Computed values

- m-hafnium dioxide, interstitial H atom adjacent to a La substitutional on Hf, charge 0, C1 symmetry, local vibrational mode: the 2nd highest of 2, a bend or wag of H across its bond to O: HSE06 at r²SCAN's lattice harmonic wavenumber 1001 cm-1
- tungsten [Im-3m, #229], ordered Ru-for-W substitution (1 per 16 W sites), uncharged W15Ru ordered cell, symmetry Pm-3m, pulled along [100] under uniaxial stress: r²SCAN strain energy (at 13.4% tensile strain) 239.0 meV/atom, strain energy (at 15% tensile strain) 278.6 meV/atom, strain energy (at 17.5% tensile strain) 338.1 meV/atom
- amorphous Ga-Zn oxide (Ga:Zn = 2:1), O vacancy (charge +1; the missing O was bonded to 2 Ga and 1 Zn; nearest metals Ga at 1.9 Å, Zn at 2.5 Å, Zn at 2.9 Å, Ga at 3.2 Å and Ga at 3.5 Å): HSE06 (remark: not checked against measurements; a learned potential made the glass) energy relative to the mean of the two neighbouring charge states (positive if this form is never stable) 0.33 eV
- Sb at the Mo/β-Si3N4 coincidence phase boundary, (110) plane of Mo against (0001) plane of β-Si3N4, preferred site, area per solute 1.05 nm², surface cell ratio 15:2, relative rotation 19.5°, residual Si3N4 strain 3.6% / 1.5%: r²SCAN (remark: an idealized interface, with no sites tried inside the Si3N4) shortest Sb-Mo distance from the solute 2.70 Å, shortest Sb-N distance from the solute 3.04 Å, shortest Sb-Si distance from the solute 3.36 Å, Bader charge of the Sb solute -0.30 e, Voronoi volume of the Sb solute 18.5 Å³
- the aqueous cleavage of the Hf-O bond of Hf(OH)3-OY(OH)2(H2O) (a cluster model of doped or mixed HfO2) by acid hydrolysis with H3O⁺, 3 further explicit waters, etchant at 1 mol/L, hydrolysis: B3LYP-D4/C-PCM (remark: this method missed its lab check; the metal has fewer neighbors than in many solids, so may react far more easily than its film; the metal may hold too few waters; ωB97M-V's barriers on metals are below measured ones; forms with a further bridge, which can be much lower, were left out) Gibbs energy rise at 25 °C (between the two points that set ωB97M-V's barrier) 35.7 kJ/mol
- Si–H bond oxidation in SiF3-H by aqueous ClO⁻, 1 M etchant, +3 explicit H2O, multi-step oxidation: PBE0-D3(BJ)/SMD//B3LYP-D4 (remark: this method missed its lab check; the change with temperature is unreliable; only the oxidant's O transfer was searched, and its Cl transfer may be much faster) log10 of the Eyring rate per bond in s⁻¹ (80 °C, 1 mol/L of etchant) 5.3
- SiH2(NHtBu)2 adsorbed on hydroxylated bixbyite In2O3(111), with 3.4 bridging OH per nm², adsorbed as the whole molecule, 0.56 per square nanometre: r²SCAN+rVV10 (remark: at best metastable, as a reacted form is lower in r2SCAN+rVV10) net Bader charge on the adsorbate 0.23 e, vacuum level shift on adsorption -0.09 eV
- gaseous Co(CO)2(NO)(NCMe)⁻, doublet, in loosely held pieces, anion of: (acetonitrile)dicarbonyl(nitrosyl)cobalt: ωB97X-D3(BJ) shortest Co-C distance 1.766 Å, shortest Co-N distance 1.707 Å
- RuF5 on Ru/Si-terminated RuSi(110) (CsCl type) with 4.1 I/nm² precoverage, surface cell area 0.97 nm²: rev-vdW-DF2 (remark: the surface itself rearranges; an adsorbed state may be short-lived; it may split as it lands) net Bader charge on the adsorbate -2.16 e, work function change on adsorption 1.02 eV, highest harmonic wavenumber of the adsorbate 603 cm-1
- a-InGaZnO4 (6.9 OH/nm²), band of the O-H stretch of OH bonded to Ga (one mode per cell) at the reacting site after the step O-HfCl3* + H2O → O-HfCl2(OH)* + HCl (earlier: HfCl4 binds at O-H and loses Cl as HCl), cell area 1.2 nm²: r²SCAN+rVV10 (remark: not checked against measurements; one small patch, and a learned potential made the glass; other bonds also changed, which the equation doesn't show; the product may have lower forms) infrared intensity (per cell, field normal to the surface) 5.4 km/mol
- CH2CHCH2 adsorbed on Si-terminated NiSi2(111) precovered with 15.6 Ni per nm², 1.15 nm² cell: optB88-vdW//rev-vdW-DF2 (remark: the same calculation in rev-vdW-DF2 missed its lab check on clean surfaces) formation energy (against CH4(g) and H2(g)) 2.36 eV, change in adsorption energy from the clean surface (positive if weaker) 0.23 eV
- solid Al(C5Me5)2H, molecular crystal, space group Pbca, 8 formula units per primitive cell: PBE0-D4//rev-vdW-DF2 (remark: the same calculation in rev-vdW-DF2 missed its lab check on differences between like compounds) static sublimation energy (no vibrations) 96.1 kJ/mol, sublimation enthalpy at 298 K (estimated as the static energy minus 2RT) 91.1 kJ/mol, D4 dispersion part of the static sublimation energy 112.9 kJ/mol